Simulation summary

linear response in PBEsol gives NaCl-type lanthanum monotelluride an EPC constant λ of 0.42. linear response in PBEsol predicts that Ta2V3Os (R-3m) has an EPC constant λ of 0.38. linear response in PBEsol gives Ti3N2H (R3m) an EPC constant λ of 0.43. linear response in PBEsol predicts that HfRh6Si4 (P-6m2) has an EPC constant λ of 0.30.